Relaxed structures from a DFT study of these cases:
- an O vacancy with added H near the interface of SiO2 on the polar faces of GaN
- an O vacancy near the interface of SiO2 on the polar faces of GaN

They can include metastable forms and reference structures, such as a clean host or a free molecule. Learned potentials proposed many of the starting structures, and made any amorphous part.

A periodic cell (Ga79H7N75O72Si33, net moment 1 μB), relaxed in r2SCAN:
266
Lattice="11.4786 0 0 -0.4415 11.4701 0 0.483 -0.349 25.1699" pbc="T T T"
N 2.301 8.889 0.424
N 8.469 7.245 0.502
N 4.603 11.157 0.58
N 9.388 4.224 0.688
N 6.257 4.926 0.726
N 3.228 5.778 0.704
N 0.12 6.52 0.711
N 5.421 8.058 0.669
N 1.9 0.508 0.834
N 1.019 3.515 0.837
N 10.719 9.609 0.815
N 7.733 10.396 0.821
N 10.325 1.229 0.892
N 7.207 1.969 0.874
N 4.12 2.769 0.947
Ga 10.262 7.781 1.248
Ga 4.081 9.392 1.199
Ga 3.733 0.929 1.334
Ga 8.022 5.475 1.259
Ga 1.884 7.103 1.256
Ga 7.208 8.592 1.315
Ga 1.036 10.138 1.315
Ga 6.77 0.157 1.364
Ga 8.986 2.473 1.423
Ga 2.772 4.042 1.429
Ga 11.127 4.781 1.358
Ga 5.006 6.247 1.355
Ga 0.573 1.751 1.487
Ga 5.892 3.232 1.507
Ga 9.463 10.932 1.484
N 8.073 5.546 3.246
N 1.908 7.097 3.232
N 10.264 7.828 3.235
N 4.104 9.367 3.196
N 6.768 0.171 3.322
N 3.695 0.942 3.31
N 11.158 4.775 3.314
N 4.999 6.306 3.294
N 7.205 8.586 3.264
N 1.034 10.122 3.271
N 0.598 1.731 3.405
N 8.966 2.488 3.372
N 5.887 3.242 3.418
N 2.781 4.03 3.359
N 9.431 10.896 3.405
Ga 1.929 0.432 3.949
Ga 3.229 5.829 3.936
Ga 0.134 6.577 3.896
Ga 8.521 7.312 3.931
Ga 5.427 8.1 3.906
Ga 2.364 8.863 3.915
Ga 10.754 9.591 3.941
Ga 4.561 11.128 3.939
Ga 10.303 1.222 4.009
Ga 7.207 1.95 3.996
Ga 4.104 2.731 3.983
Ga 1.013 3.527 3.989
Ga 9.387 4.289 3.956
Ga 6.328 5.05 3.968
Ga 7.648 10.366 3.958
N 1.919 0.44 5.899
N 7.201 1.969 5.931
N 4.108 2.75 5.929
N 1.017 3.521 5.922
N 9.39 4.295 5.907
N 6.324 5.06 5.914
N 3.246 5.832 5.88
N 0.146 6.584 5.867
N 8.527 7.331 5.896
N 5.446 8.103 5.871
N 2.371 8.875 5.87
N 10.766 9.613 5.896
N 7.654 10.377 5.91
N 4.569 11.141 5.895
N 10.308 1.22 5.951
Ga 3.684 0.947 6.53
Ga 0.613 1.724 6.548
Ga 8.964 2.501 6.536
Ga 5.89 3.272 6.543
Ga 2.785 4.058 6.521
Ga 11.165 4.8 6.517
Ga 1.921 7.097 6.517
Ga 10.292 7.845 6.537
Ga 1.05 10.133 6.545
Ga 9.429 10.883 6.53
Ga 6.773 0.183 6.558
Ga 8.073 5.56 6.582
Ga 5.005 6.332 6.566
Ga 7.2 8.602 6.558
Ga 4.133 9.362 6.555
N 6.79 0.195 8.506
N 3.691 0.961 8.475
N 0.631 1.728 8.513
N 8.958 2.499 8.467
N 5.893 3.288 8.49
N 2.772 4.084 8.452
N 11.162 4.796 8.459
N 8.063 5.557 8.549
N 5.015 6.335 8.526
N 1.934 7.109 8.454
N 10.288 7.863 8.506
N 7.208 8.614 8.519
N 4.149 9.365 8.504
N 1.066 10.15 8.51
N 9.451 10.888 8.48
Ga 10.293 1.229 9.042
Ga 4.093 2.791 9.022
Ga 0.178 6.579 9.049
Ga 7.198 1.995 9.135
Ga 1.029 3.553 9.095
Ga 9.405 4.265 9.132
Ga 10.791 9.648 9.139
Ga 4.574 11.156 9.132
Ga 1.964 0.446 9.158
Ga 6.29 5.051 9.234
Ga 3.244 5.844 9.17
Ga 8.509 7.34 9.163
Ga 5.457 8.102 9.233
Ga 2.389 8.865 9.174
Ga 7.689 10.396 9.154
N 4.037 2.842 10.902
N 10.309 1.239 10.957
N 0.183 6.583 10.965
N 7.177 2.007 11.092
N 0.991 3.544 11.071
N 9.4 4.228 11.056
N 3.235 5.857 11.098
N 2.412 8.88 11.092
N 7.755 10.421 11.093
N 4.567 11.195 11.061
N 1.985 0.48 11.241
N 8.529 7.333 11.17
N 5.495 8.106 11.195
N 10.85 9.625 11.153
N 6.257 5.028 11.262
Ga 0.574 1.735 11.435
Ga 10.338 7.82 11.429
Ga 11.147 4.839 11.65
Ga 6.798 0.201 11.684
Ga 3.816 1.105 11.659
Ga 8.966 2.454 11.736
Ga 5.764 3.182 11.683
Ga 2.77 4.08 11.749
Ga 9.531 10.946 11.714
Ga 8.084 5.489 11.761
Ga 1.911 7.106 11.799
Ga 4.159 9.416 11.83
Ga 4.937 6.36 11.942
Ga 7.246 8.675 11.852
Ga 1.158 10.118 11.878
O 4.84 2.051 13.149
H 2.721 3.977 13.268
H 1.704 7.104 13.316
O 6.635 -0.076 13.444
O 10.688 -0.091 13.356
O 11.041 5.364 13.378
H 4.2 9.515 13.377
O 8.976 1.92 13.473
O 8.354 5.234 13.514
O 7.389 9 13.649
O 1.629 9.992 13.685
O 4.73 6.404 13.791
Si 9.727 0.779 14.346
Si 9.746 5.31 14.318
Si 6.967 10.369 14.398
Si 4.835 2.349 14.753
O 6.053 3.414 14.959
Si 2.331 9.43 14.984
O 8.248 11.171 15.019
O 3.115 8.054 15.123
O 3.405 2.906 15.244
Si 3.908 6.61 15.158
O 9.854 4.045 15.306
O 2.747 5.466 15.331
O 9.701 6.651 15.268
O 10.611 1.508 15.504
O 5.03 0.97 15.598
O 5.872 10.074 15.618
O 0.872 3.479 15.753
Si 2.4 3.991 15.912
O 7.417 5.622 16.039
Si 4.561 10.897 16.008
Si 10.822 3.017 16.063
Si 6.786 4.116 16.236
O 1.462 9.676 16.295
Si 8.574 6.745 16.415
O 4.799 6.66 16.55
O 8.19 8.325 16.639
O 7.828 3.049 16.846
O 10.419 9.812 16.85
O 5.604 4.31 17.334
O 2.655 4.021 17.486
Si 8.944 9.504 17.476
Si 0.411 9.6 17.519
O 4.069 10.671 17.509
O 10.329 3.047 17.631
O 7.954 10.771 17.713
Si 5.272 5.806 17.874
O 9.139 6.293 17.869
Si 8.782 2.994 18.165
O 0.532 8.167 18.285
O 0.81 10.808 18.532
O 6.615 6.292 18.691
Si 2.713 4.789 18.886
O 4.055 5.708 18.933
Si 4.743 -0.246 19.039
Si 7.892 0.132 19.028
O 8.496 1.622 18.956
O 9.351 9.077 18.997
O 6.294 0.159 19.113
O 1.427 5.753 19.079
Si 8.149 5.825 19.071
O 3.879 1.107 19.242
O 8.35 4.213 19.157
Si 0.973 7.232 19.547
O 2.764 3.585 19.944
O 3.893 10.009 20.031
Si 1.078 -0.205 20.089
O 2.262 7.917 20.241
Si 3.051 2.044 20.298
Si 9.36 9.992 20.346
O 1.598 1.298 20.391
O 7.994 10.849 20.361
O 10.553 11.082 20.445
O 8.606 6.513 20.455
O 11.226 7.037 20.606
Si 2.764 9.281 20.948
O 1.493 10.279 21.034
Si 9.776 7.271 21.282
O 9.505 8.857 21.463
O 3.968 2.183 21.617
O 5.347 0.048 22.311
O 3.207 8.901 22.462
Si 4.844 1.494 22.775
O 9.673 6.72 22.825
O 5.739 8.982 23.374
O 6.067 2.26 23.522
O 4.914 4.474 23.502
O 11.084 4.593 23.529
O 2.332 5.094 23.541
O 1.078 7.69 23.525
O 9.783 2.247 23.608
O 8.372 4.426 23.615
O 6.99 6.587 23.642
O 1.131 1.225 23.714
O 7.803 -0.228 23.773
O 4.301 6.928 23.785
Si 2.264 8.726 23.791
O 8.348 8.657 23.805
Ga 5.616 10.721 23.757
O 9.929 10.678 23.797
O 3.708 1.079 23.925
Ga 6.611 4.027 23.946
Ga 0.757 5.925 23.923
Si 8.545 7.072 23.933
O 1.659 10.243 23.855
Si 9.801 3.787 24.034
Ga 10.868 0.918 24.09
Si 3.784 5.411 24.079
Si 5.752 7.587 24.069
Si 2.325 0.32 24.247
Si 8.464 10.194 24.221
H 7.667 1.59 25.017
H 1.508 3.118 24.983
H 11.146 9.377 24.968
H 4.672 2.448 25.101

A periodic cell (Ga79H7N75O72Si33, charge +1), relaxed in r2SCAN:
266
Lattice="11.4786 0 0 -0.4415 11.4701 0 0.483 -0.349 25.1699" pbc="T T T"
N 2.303 8.858 0.447
N 8.46 7.219 0.499
N 4.597 11.123 0.609
N 9.383 4.194 0.698
N 3.226 5.741 0.721
N 0.121 6.489 0.724
N 5.41 8.023 0.689
N 6.251 4.891 0.751
N 10.709 9.573 0.833
N 7.721 10.37 0.841
N 1.886 0.465 0.86
N 10.316 1.199 0.913
N 7.198 1.934 0.904
N 1.01 3.474 0.858
N 4.11 2.729 0.976
Ga 4.075 9.357 1.232
Ga 8.017 5.446 1.27
Ga 1.883 7.066 1.28
Ga 10.253 7.744 1.26
Ga 7.199 8.561 1.329
Ga 1.026 10.095 1.338
Ga 6.759 0.124 1.401
Ga 3.72 0.89 1.365
Ga 8.977 2.443 1.446
Ga 2.764 4.003 1.448
Ga 11.123 4.746 1.373
Ga 4.999 6.212 1.381
Ga 0.564 1.711 1.518
Ga 5.881 3.195 1.536
Ga 9.453 10.898 1.504
N 10.249 7.776 3.25
N 4.091 9.319 3.229
N 3.678 0.889 3.342
N 11.145 4.723 3.328
N 8.058 5.497 3.261
N 4.987 6.257 3.321
N 1.898 7.045 3.26
N 7.189 8.538 3.282
N 1.02 10.069 3.295
N 6.751 0.121 3.357
N 0.582 1.677 3.434
N 8.95 2.438 3.397
N 5.868 3.191 3.448
N 2.766 3.977 3.379
N 9.415 10.846 3.426
Ga 0.118 6.522 3.913
Ga 8.504 7.261 3.944
Ga 5.414 8.049 3.933
Ga 2.349 8.814 3.942
Ga 1.912 0.376 3.979
Ga 10.285 1.169 4.038
Ga 7.189 1.9 4.023
Ga 4.083 2.678 4.014
Ga 0.999 3.474 4.009
Ga 9.373 4.241 3.973
Ga 6.316 4.997 3.991
Ga 3.217 5.768 3.959
Ga 10.738 9.539 3.958
Ga 7.634 10.314 3.983
Ga 4.543 11.079 3.974
N 1.896 0.37 5.934
N 0.999 3.452 5.941
N 9.369 4.234 5.926
N 6.304 4.99 5.941
N 3.23 5.75 5.906
N 0.125 6.512 5.887
N 8.502 7.267 5.909
N 5.426 8.039 5.908
N 2.351 8.817 5.904
N 10.744 9.547 5.912
N 7.633 10.312 5.939
N 4.546 11.079 5.94
N 10.283 1.152 5.985
N 7.172 1.903 5.96
N 4.078 2.681 5.966
Ga 11.147 4.72 6.538
Ga 1.907 7.025 6.511
Ga 10.267 7.778 6.545
Ga 6.756 0.116 6.585
Ga 3.653 0.882 6.571
Ga 0.593 1.661 6.574
Ga 8.936 2.441 6.551
Ga 5.858 3.203 6.572
Ga 2.753 3.981 6.569
Ga 8.053 5.499 6.602
Ga 4.984 6.259 6.583
Ga 7.188 8.536 6.585
Ga 4.112 9.298 6.585
Ga 1.014 10.067 6.58
Ga 9.41 10.807 6.56
N 1.933 7.021 8.44
N 6.765 0.114 8.549
N 3.646 0.88 8.529
N 0.604 1.646 8.533
N 8.916 2.432 8.482
N 5.846 3.203 8.524
N 2.724 3.984 8.515
N 11.142 4.692 8.484
N 10.258 7.775 8.502
N 9.425 10.789 8.516
N 8.033 5.49 8.571
N 4.99 6.248 8.551
N 7.198 8.538 8.557
N 4.128 9.292 8.565
N 1.014 10.068 8.56
Ga 10.266 1.153 9.024
Ga 0.161 6.5 8.999
Ga 4.054 2.706 9.089
Ga 9.373 4.199 9.136
Ga 2.332 8.77 9.148
Ga 4.548 11.106 9.143
Ga 1.904 0.372 9.227
Ga 7.163 1.922 9.155
Ga 0.979 3.437 9.191
Ga 3.215 5.748 9.19
Ga 8.509 7.262 9.216
Ga 5.461 8.001 9.217
Ga 10.744 9.521 9.208
Ga 7.668 10.318 9.199
Ga 6.268 4.96 9.251
N 10.23 1.161 10.904
N 0.228 6.499 10.864
N 3.997 2.729 10.986
N 7.124 1.919 11.115
N 9.359 4.181 11.077
N 3.228 5.733 11.119
N 2.368 8.769 11.102
N 4.536 11.116 11.139
N 0.909 3.404 11.219
N 8.505 7.246 11.209
N 5.485 8.017 11.245
N 7.73 10.341 11.167
N 1.924 0.377 11.286
N 6.224 4.922 11.269
N 10.785 9.463 11.253
Ga 4.124 9.3 11.483
Ga 11.113 4.816 11.593
Ga 3.735 1.008 11.73
Ga 0.436 1.552 11.708
Ga 8.924 2.394 11.674
Ga 10.354 7.571 11.667
Ga 9.541 10.885 11.68
Ga 6.788 0.131 11.756
Ga 5.728 3.089 11.753
Ga 2.719 3.971 11.816
Ga 8.022 5.417 11.787
Ga 1.891 6.968 11.792
Ga 7.259 8.585 11.922
Ga 1.087 10.007 11.911
Ga 4.92 6.23 11.962
O 10.652 6.011 13.047
O 10.997 0.327 13.188
O 4.896 1.986 13.272
H 2.732 3.89 13.344
H 1.672 6.896 13.3
O 8.947 1.973 13.446
O 6.598 -0.187 13.515
O 8.21 5.241 13.581
O 7.308 8.897 13.743
O 1.423 9.752 13.672
O 4.843 6.289 13.796
Si 9.853 0.912 14.241
Si 9.642 5.539 14.232
Si 7.077 10.345 14.425
O 8.53 11.078 14.694
Si 5.001 2.433 14.842
O 6.069 3.668 14.831
O 3.259 8.095 14.785
H 3.457 10.568 14.833
Si 2.437 9.489 14.882
O 10.204 4.224 14.957
Si 3.955 6.66 15.09
O 9.656 6.801 15.25
O 2.835 5.476 15.329
O 3.564 2.885 15.417
O 10.584 1.645 15.487
O 1.023 3.439 15.689
O 5.563 1.28 15.88
Si 10.929 3.171 15.93
Si 2.516 4.011 15.945
O 6.216 10.308 15.86
O 7.322 5.949 15.971
Si 6.776 4.408 16.089
O 1.696 9.514 16.31
Si 8.527 6.984 16.371
O 4.762 6.829 16.53
O 8.255 8.582 16.548
Si 5.744 -0.116 16.623
O 7.943 3.425 16.617
O 10.647 9.818 16.733
O 5.632 4.487 17.248
Si 9.164 9.67 17.34
O 3.98 10.835 17.413
O 10.364 3.337 17.467
O 2.601 4.123 17.535
Si 0.603 9.544 17.464
O 8.365 11.088 17.46
Si 5.258 5.965 17.831
O 9.088 6.52 17.816
Si 8.813 3.289 17.979
O 6.412 0.11 18.348
O 0.575 8.13 18.267
O 0.955 10.757 18.507
Si 8.079 0.336 18.706
O 8.422 1.887 18.702
O 6.585 6.471 18.66
Si 2.749 4.875 18.935
O 4.059 5.834 18.903
O 9.412 9.247 18.888
Si 4.735 -0.221 18.965
Si 8.122 6.024 19.023
O 8.36 4.413 19.054
O 4.156 1.216 19.343
O 1.453 5.786 19.266
Si 0.995 7.301 19.599
Si 1.172 -0.149 20.019
O 2.949 3.662 19.968
O 4.024 10.056 20.001
O 8.023 11.075 20.094
O 1.707 1.372 20.198
O 2.287 8.049 20.227
Si 9.376 10.146 20.24
Si 3.155 2.116 20.319
O 8.591 6.678 20.409
O 10.633 11.167 20.372
O 11.213 7.228 20.63
Si 2.841 9.369 20.965
O 1.635 10.447 21.035
Si 9.74 7.429 21.269
O 9.391 9.022 21.381
O 3.93 2.186 21.717
O 5.376 0.048 22.315
O 3.248 8.951 22.471
Si 4.841 1.468 22.831
O 9.642 6.808 22.779
O 5.721 8.965 23.402
O 4.932 4.483 23.499
O 11.045 4.631 23.526
O 1.146 7.639 23.496
O 6.05 2.242 23.584
O 9.808 2.242 23.602
O 8.366 4.42 23.623
O 2.334 5.03 23.563
O 6.973 6.576 23.648
O 1.138 1.184 23.724
O 7.795 -0.238 23.785
O 4.268 6.918 23.802
Si 2.3 8.697 23.802
O 8.32 8.656 23.815
Ga 5.608 10.704 23.789
O 9.92 10.666 23.815
Ga 0.777 5.896 23.94
Si 8.527 7.07 23.93
O 1.643 10.193 23.875
O 3.722 0.994 23.966
Si 9.797 3.78 24.043
Ga 6.61 4.015 23.979
Ga 10.87 0.904 24.117
Si 3.782 5.382 24.095
Si 5.731 7.565 24.09
Si 8.453 10.185 24.243
Si 2.316 0.268 24.274
H 7.65 1.553 25.048
H 1.506 3.069 25.005
H 11.14 9.348 24.986
H 4.675 2.407 25.131

A periodic cell (Ga79H7N75O72Si33, charge +1), relaxed in r2SCAN:
266
Lattice="11.4786 0 0 -0.4415 11.4701 0 0.483 -0.349 25.1699" pbc="T T T"
N 2.299 8.866 0.438
N 8.463 7.22 0.508
N 4.598 11.135 0.589
N 9.386 4.199 0.697
N 6.256 4.903 0.742
N 3.229 5.753 0.711
N 0.121 6.495 0.719
N 5.417 8.038 0.675
N 1.016 3.486 0.847
N 10.711 9.582 0.825
N 7.725 10.377 0.836
N 1.891 0.479 0.85
N 10.32 1.206 0.903
N 7.204 1.945 0.891
N 4.117 2.743 0.964
Ga 4.077 9.37 1.208
Ga 3.724 0.903 1.343
Ga 8.022 5.45 1.267
Ga 1.884 7.077 1.263
Ga 10.258 7.753 1.251
Ga 7.204 8.57 1.319
Ga 1.028 10.109 1.324
Ga 6.762 0.134 1.378
Ga 8.983 2.449 1.435
Ga 2.769 4.016 1.432
Ga 11.126 4.754 1.363
Ga 5.005 6.227 1.363
Ga 0.567 1.723 1.501
Ga 5.889 3.206 1.52
Ga 9.457 10.908 1.492
N 1.907 7.063 3.243
N 10.259 7.793 3.241
N 4.101 9.336 3.209
N 6.763 0.138 3.34
N 3.688 0.907 3.326
N 11.155 4.738 3.322
N 8.071 5.511 3.256
N 4.999 6.274 3.305
N 7.201 8.554 3.273
N 1.029 10.088 3.283
N 0.591 1.695 3.421
N 8.963 2.452 3.388
N 5.883 3.208 3.434
N 2.776 3.995 3.366
N 9.426 10.864 3.416
Ga 3.228 5.79 3.935
Ga 0.129 6.54 3.895
Ga 8.516 7.277 3.932
Ga 5.426 8.068 3.911
Ga 2.36 8.832 3.919
Ga 10.748 9.557 3.943
Ga 4.556 11.096 3.949
Ga 1.922 0.396 3.959
Ga 10.297 1.185 4.025
Ga 7.204 1.916 4.008
Ga 4.098 2.696 3.989
Ga 1.01 3.491 3.994
Ga 9.383 4.253 3.962
Ga 6.327 5.014 3.974
Ga 7.646 10.332 3.967
N 1.91 0.397 5.918
N 7.197 1.926 5.949
N 4.102 2.707 5.942
N 1.014 3.476 5.931
N 9.384 4.25 5.918
N 6.323 5.014 5.925
N 3.249 5.781 5.882
N 0.141 6.538 5.869
N 8.52 7.286 5.9
N 5.445 8.064 5.885
N 2.367 8.84 5.882
N 10.758 9.571 5.899
N 7.655 10.334 5.928
N 4.565 11.101 5.916
N 10.303 1.174 5.976
Ga 3.674 0.906 6.534
Ga 8.96 2.458 6.549
Ga 5.882 3.228 6.548
Ga 2.778 4.011 6.527
Ga 11.159 4.75 6.515
Ga 1.922 7.051 6.489
Ga 10.285 7.804 6.528
Ga 6.775 0.138 6.562
Ga 0.607 1.685 6.562
Ga 8.072 5.518 6.589
Ga 5.005 6.288 6.556
Ga 7.205 8.558 6.565
Ga 4.13 9.321 6.555
Ga 1.031 10.089 6.553
Ga 9.431 10.832 6.553
N 1.949 7.052 8.421
N 6.791 0.142 8.523
N 3.674 0.913 8.49
N 0.626 1.684 8.54
N 8.952 2.447 8.49
N 5.878 3.234 8.505
N 2.762 4.027 8.469
N 11.152 4.735 8.462
N 5.02 6.285 8.524
N 10.282 7.81 8.486
N 7.22 8.563 8.537
N 4.15 9.32 8.532
N 1.036 10.096 8.532
N 9.457 10.822 8.514
N 8.06 5.509 8.562
Ga 4.08 2.739 9.041
Ga 0.178 6.537 8.989
Ga 10.29 1.17 9.054
Ga 7.189 1.945 9.136
Ga 1.016 3.508 9.118
Ga 9.396 4.218 9.138
Ga 2.359 8.804 9.119
Ga 4.571 11.133 9.104
Ga 1.944 0.391 9.172
Ga 6.288 4.997 9.23
Ga 3.248 5.789 9.151
Ga 8.536 7.288 9.189
Ga 5.481 8.038 9.199
Ga 10.774 9.549 9.206
Ga 7.693 10.344 9.175
N 4.021 2.771 10.933
N 0.243 6.532 10.86
N 10.301 1.173 10.972
N 7.155 1.942 11.097
N 0.966 3.509 11.139
N 9.386 4.185 11.089
N 3.266 5.787 11.076
N 2.389 8.815 11.065
N 7.754 10.368 11.127
N 4.551 11.158 11.081
N 8.537 7.267 11.174
N 5.501 8.065 11.232
N 10.83 9.483 11.239
N 1.962 0.418 11.255
N 6.236 4.97 11.258
Ga 0.556 1.682 11.468
Ga 4.138 9.355 11.487
Ga 11.128 4.861 11.595
Ga 6.804 0.145 11.712
Ga 3.772 1.05 11.692
Ga 8.953 2.396 11.714
Ga 5.756 3.127 11.689
Ga 1.926 7.015 11.733
Ga 10.374 7.609 11.659
Ga 9.551 10.868 11.739
Ga 2.772 4.034 11.766
Ga 8.043 5.447 11.764
Ga 7.291 8.61 11.868
Ga 1.123 10.051 11.914
Ga 4.931 6.291 11.963
O 10.659 6.024 13.07
O 4.884 2.009 13.199
H 1.757 6.939 13.249
H 2.769 3.953 13.292
O 10.686 -0.068 13.376
O 8.849 1.861 13.447
O 6.055 11.133 13.424
O 8.187 5.304 13.558
O 1.779 9.93 13.624
O 7.454 8.892 13.687
O 4.737 6.444 13.793
Si 9.616 5.549 14.239
Si 9.688 0.797 14.328
Si 6.997 10.265 14.389
Si 4.923 2.425 14.771
H 0.529 8.003 14.763
O 6.061 3.574 14.895
O 10.119 4.188 14.933
Si 1.678 8.911 14.887
O 8.211 11.171 14.987
Si 3.883 6.674 15.147
O 3.087 8.095 15.062
O 3.497 2.876 15.348
O 2.794 5.452 15.326
O 9.63 6.778 15.298
O 10.527 1.611 15.458
O 5.345 1.103 15.686
O 0.96 3.435 15.663
O 5.94 10.04 15.686
Si 10.864 3.136 15.906
Si 2.455 3.989 15.934
O 7.375 5.789 16.049
Si 6.771 4.272 16.189
O 1.478 9.753 16.278
Si 5.037 11.15 16.314
Si 8.518 6.907 16.449
O 4.778 6.75 16.541
O 8.165 8.491 16.649
O 7.869 3.22 16.727
O 10.417 9.959 16.891
O 5.599 4.401 17.304
O 10.336 3.311 17.449
O 2.591 4.067 17.52
Si 8.943 9.645 17.504
Si 0.439 9.697 17.512
O 4.225 10.817 17.604
O 7.915 10.9 17.726
Si 5.249 5.896 17.861
O 9.105 6.458 17.886
Si 8.821 3.164 18.053
O 0.501 8.251 18.276
O 0.867 10.88 18.549
O 6.584 6.386 18.69
O 8.597 1.774 18.838
Si 2.692 4.867 18.907
O 4.034 5.785 18.913
O 9.312 9.2 19.021
Si 7.967 0.31 19.057
O 8.352 4.33 19.084
O 1.419 5.845 19.11
Si 8.122 5.94 19.073
Si 4.826 -0.129 19.187
O 6.363 0.361 19.195
O 3.906 1.179 19.342
Si 0.955 7.335 19.547
O 2.801 3.685 19.987
Si 1.138 -0.116 20.101
O 4 10.053 20.076
O 2.241 8.05 20.22
O 1.58 1.418 20.374
Si 3.044 2.142 20.361
Si 9.386 10.087 20.385
O 8.087 11.051 20.386
O 8.581 6.592 20.467
O 10.635 11.103 20.494
O 11.203 7.148 20.604
Si 2.815 9.36 20.973
O 1.629 10.453 21.06
Si 9.756 7.345 21.297
O 9.453 8.928 21.484
O 3.931 2.239 21.7
O 5.354 0.076 22.306
O 3.22 8.92 22.477
Si 4.829 1.503 22.815
O 9.668 6.747 22.821
O 5.727 8.974 23.38
O 4.929 4.486 23.494
O 11.073 4.59 23.531
O 1.104 7.655 23.515
O 9.781 2.234 23.611
O 6.049 2.255 23.576
O 8.373 4.426 23.627
O 2.335 5.056 23.551
O 6.978 6.573 23.645
O 1.128 1.198 23.723
O 7.794 -0.243 23.781
O 4.282 6.925 23.796
O 8.326 8.641 23.829
Si 2.273 8.703 23.801
Ga 5.604 10.716 23.756
O 9.917 10.662 23.809
Ga 0.766 5.899 23.93
Si 8.534 7.054 23.94
O 1.635 10.207 23.875
O 3.707 1.027 23.952
Si 9.799 3.774 24.042
Ga 6.612 4.027 23.966
Ga 10.862 0.902 24.1
Si 3.785 5.396 24.083
Si 5.742 7.577 24.073
Si 8.452 10.178 24.235
Si 2.312 0.285 24.263
H 7.66 1.567 25.034
H 1.506 3.083 24.993
H 11.14 9.354 24.978
H 4.687 2.423 25.12
